formula, space group, theory, remark, formation energy [eV atom⁻¹]
C2H4N2S2, P21/c, r²SCAN, doubtful: it includes the strain energy of another functional's geometry, 0.01
Hf2S6V, R-3, r2SCAN+D3(BJ), doubtful: it includes the strain energy of another functional's geometry, -1.56